We ran DFT (PBEsol) on the band of the C-H stretch of CH bonded to three C (4 modes per cell) at the reacting site after the step C-H* + MoO2Cl2 → C-MoO2Cl* + HCl on diamond(111), with one H on each top C atom (0.9 nm² cell) (remark: not checked against measurements; the product may have lower forms; rough, from few k-points) and found that its infrared intensity (per cell, summed over both in-plane directions) is 9.2 km/mol.
When the Si_In-N_O complex in bixbyite indium oxide (charge +3, spin 1/2, on the In site with 6 O at a mean 2.19 Å, about C1 symmetry, nucleus: O with 1 N at 1.36 Å and 2 In at 2.31 to 2.35 Å, 1.36 Å from the atom with the most spin) is calculated with DD-PBE0 on HSE06 geometries, the isotropic ¹⁷O hyperfine coupling a is -20.5 MHz, the axial ¹⁷O hyperfine coupling b (A∥ = a + 2b) is -35.6 MHz, the quadrupole coupling eQVzz/h of ¹⁷O is -11.4 MHz and the net spin on the atom (in its Voronoi cell) is 0.197 electrons.
When an O atom (neighbours Zn at 1.93 Å (which has 4 O), In at 2.07 Å (5 O), In at 2.16 Å (5 O); 2.56 Å from the defect) at interstitial H (charge -1; as H on metal; nearest metals In at 1.9 Å, Zn at 2.0 Å, In at 2.0 Å, Ga at 3.2 Å and In at 3.5 Å) in amorphous In-Ga-Zn oxide (In:Ga:Zn = 4:1:1) is calculated with DFT (r2SCAN) (remark: not checked against measurements; a learned potential made the glass; usually not the lowest form at this charge; without the cell's charged background, about 0.2 eV higher per unit of positive charge; with the core hole its sign may differ), the initial-state O 1s binding-energy shift (relative to its element's mean in the defect-free film) is -0.58 eV and the initial-state O 1s binding-energy shift (relative to the same atom without the defect) is -0.30 eV.
When a Zn atom (bonded to 5 O; 2.17 Å from the defect) at an O vacancy (charge +2; the missing O was bonded to 3 In and 1 Zn; nearest metals In at 1.8 Å, Zn at 2.2 Å, In at 2.4 Å, In at 2.6 Å and Zn at 3.3 Å) in a-InGaZnO4 (cooling rate 270 K/ps) is calculated with DFT (r2SCAN) (remark: not checked against measurements; a learned potential made the glass; includes a lasting rearrangement of the glass; without the cell's charged background, about 0.2 eV higher per unit of positive charge; with the core hole its sign may differ), the initial-state Zn 1s binding-energy shift (relative to its element's mean in the defect-free film) is 0.21 eV and the initial-state Zn 1s binding-energy shift (relative to the same atom without the defect) is 0.28 eV.
When gaseous WO2 (name: tungsten dioxide) is calculated with CCSD(T)//ωB97X-D3(BJ) (remark: not checked against measurements), the vertical ionization energy is 8.68 eV, the adiabatic ionization energy is 8.68 eV and the vertical electron affinity is 1.87 eV.
We ran DFT (r2SCAN) on HfIr3 in Pm-3m (r2SCAN structure) and found that its product ρλ of resistivity and mean free path (constant mean free path) is 8.45 ×10⁻¹⁶ Ω m².
We ran RPBE//rev-vdW-DF2 on the surface step SiI(ads) → I(ads) + Si(ads) on TaSi2(10-12) with Si termination (remark: not checked against measurements; the surface itself rearranges) and found that its reaction energy (each species adsorbed separately) is -0.03 eV.
When Si_i in rutile tin dioxide (with the pure elements as reservoirs) is calculated with hybrid DFT (HSE06) (remark: a lower state may be missing; not checked against measurements), the formation energy with Fermi level in mid gap is -4.12 eV, the most stable charge with Fermi level in mid gap is 4 e and the formation energy with Fermi level at valence band top (charge +4) is -9.85 eV.